When Co10Ge3O16 (R-3m, #166) is calculated with r2SCAN+U, the root-mean-square displacement of cobalt along the c axis at 298 K is 0.068 Å, the root-mean-square displacement of cobalt perpendicular to the c axis at 298 K is 0.068 Å, the root-mean-square displacement of germanium along the c axis at 298 K is 0.057 Å, the root-mean-square displacement of germanium perpendicular to the c axis at 298 K is 0.057 Å, the root-mean-square displacement of oxygen along the c axis at 298 K is 0.072 Å and the root-mean-square displacement of oxygen perpendicular to the c axis at 298 K is 0.072 Å.
When mullite-type PbAlO(BO3) is calculated with r²SCAN, the vibrational free energy F_vib at T = 50 K is 92 meV per atom, the vibrational free energy F_vib at T = 100 K is 91 meV per atom, the vibrational free energy F_vib at T = 200 K is 83 meV per atom, the vibrational free energy F_vib at T = 298 K is 69 meV per atom, the vibrational free energy F_vib at T = 600 K is -5 meV per atom and the vibrational free energy F_vib at T = 1000 K is -155 meV per atom.
When AsSeS (P21, #4) is calculated with r2SCAN+SOC (remark: The undoped crystal's own electrons and holes change the coefficient by 10 μV/K or more up to 10¹⁸ per cm³ at 900 K, and the second set's often at heavier doping and lower temperature too. Those values hang on the gap, and on giving electrons and holes the same relaxation time. r2SCAN usually makes a gap too narrow. HSE06 gives these bands a gap of 1.90 eV), the number density of carriers of each sign without doping at 900 K is 7.6e+16 cm⁻³.
We ran r2SCAN+rVV10 on InS (R3m) (at 300 K) and found that its a-axis lattice thermal conductivity is 16 W m-1 K-1, its phonon thermal conductivity along b is 16 W m-1 K-1 and its c-axis lattice thermal conductivity is 2.1 W m-1 K-1.
When electrons in monoclinic MgB12C2 is calculated with HSE06+SOC, the max. power factor/τ (Seebeck magnitude ≥ 100 μV/K, T = 300 K) is 4.0 ×10¹⁰ W/(m K² s).
When Na2Mn3Cl8 (R-3m) (at 300 K) is calculated with r2SCAN+U, the third- to second-order force ratio F3/F2 in percent at classical thermal displacements is 25, the 4ph percentage of the scattering rate of heat-carrying modes is 10 and the percentage contribution of tunneling to thermal conductivity is 20.
We ran r2SCAN+rVV10 on CaBiSe2F (P4/nmm, #129) (remark: without LO-TO splitting) and found that its ω_max(Γ) is 337 1/cm.
When Cs2AgTaS4 (Fddd, #70) is calculated with r2SCAN+rVV10 and r2SCAN, the centre of the most intense infrared absorption band is 397 1/cm, the intensity of the strongest infrared line is 384 km/mol, the total infrared intensity is 1089 km/mol and the highest polar LO phonon frequency is 421 1/cm.
We ran r²SCAN on Cu2HgSiS4 (I-42m, #121) and found that its average linear thermal expansion coefficient at 1000 K is 11.4 10⁻⁶/K and its average linear thermal expansion coefficient at 1300 K is 11.5 10⁻⁶/K.
We ran HSE on MgCr2Se4 (Fd-3m, #227) and found that its clamped-ion dielectric permittivity ε(∞) is 7.82, its index of refraction is 2.80, its refractive index anisotropy (Δn) is 0.000, its reflectivity below the band gap is 0.224 and its electronic polarisability is 25.5 Å³ per formula unit.
When AgInSiSe4 (I-4, #82) is calculated with r2SCAN+rVV10 (remark: without LO-TO splitting), the ω_max(Γ) is 425 1/cm.
When AgCuSc2O4 (P-6m2, #187) is calculated with r²SCAN (remark: signs depend on the cell's orientation), the piezoelectric modulus e22 is -0.03 C m⁻².
We ran r²SCAN on GdWO4Cl (C2/m) (at 300 K) and found that its third- to second-order force ratio F3/F2 in percent at classical thermal displacements is 14, its 4ph percentage of the scattering rate of heat-carrying modes is 23 and its percentage contribution of tunneling to thermal conductivity is 17.
When BaPdTeO6 (P312, #149) is calculated with r²SCAN, the second-order elastic constant C11 is 194 GPa, the second-order elastic constant C12 is 97.4 GPa, the second-order elastic constant C13 is 58.9 GPa, the second-order elastic constant C33 is 123 GPa, the second-order elastic constant C44 is 36.6 GPa and the second-order elastic constant C15 is -14.5 GPa.
When epsilon-iron sesquioxide is calculated with r2SCAN+U, the √⟨u_a²⟩ of Fe at 298 K is 0.067 Å, the RMS atomic displacement (Fe, b axis, 298 K) is 0.071 Å, the root-mean-square displacement of iron along the c axis at 298 K is 0.069 Å, the √⟨u_a²⟩ of O at 298 K is 0.077 Å, the RMS atomic displacement (O, b axis, 298 K) is 0.081 Å and the root-mean-square displacement of oxygen along the c axis at 298 K is 0.081 Å.
When electrons in PbP7 (P21/c, #14) is calculated with HSE06+SOC, the S at carrier concentration 1e+18 cm⁻³ and T = 300 K is -551 uV/K, the S at carrier concentration 1e+19 cm⁻³ and T = 300 K is -355 uV/K, the S at carrier concentration 1e+20 cm⁻³ and T = 300 K is -176 uV/K and the S at carrier concentration 1e+21 cm⁻³ and T = 300 K is -42 uV/K.
When fluorite cadmium(II) fluoride (for T = 300 K) is calculated with r²SCAN, the median mean free path of heat carriers is 3.4 nm, the median vg of heat-carrying phonons is 2.8 km/s and the median lifetime of heat-carrying phonons is 1.5 ps.
When BaBi2O6 (Fddd, #70) is calculated with r2SCAN+SOC, the S (undoped, τ ∝ 1/DOS, 900 K) is -905 uV/K.
We ran r²SCAN on Sr-hardystonite (strontium zinc silicate) and found that its per cent change in a-axis length for a unit-cell volume change of 1 per cent is 0.30 and its percent change in lattice parameter c per 1% change in volume is 0.39.
We ran r2SCAN+rVV10 on hafnium pentatelluride (Cmcm, #63) (for T = 300 K) and found that its median mean free path of heat carriers is 20 nm, its median vg of heat-carrying phonons is 1.5 km/s and its median lifetime of heat-carrying phonons is 13 ps.
When Ba2PbB6O12 (R-3c) is calculated with r²SCAN, the centre of the most intense infrared absorption band is 1251 1/cm, the intensity of the strongest infrared line is 6954 km/mol, the total infrared intensity is 18074 km/mol and the highest polar LO phonon frequency is 1504 1/cm.
When hafnium dioxide (Pca21, #29) is calculated with r²SCAN, the average phonon frequency of the Hf atoms is 165 1/cm and the average phonon frequency of the O atoms is 469 1/cm.
When electrons in ZnAl2TeSe3 (P1, #1) is calculated with HSE06+SOC, the S at carrier concentration 1e+18 cm⁻³ and T = 900 K is -519 uV/K, the S at carrier concentration 1e+19 cm⁻³ and T = 900 K is -328 uV/K and the S at carrier concentration 1e+20 cm⁻³ and T = 900 K is -180 uV/K.
When gamma-triphosphorus pentanitride is calculated with r²SCAN, the mean longitudinal optical phonon energy is 121 meV.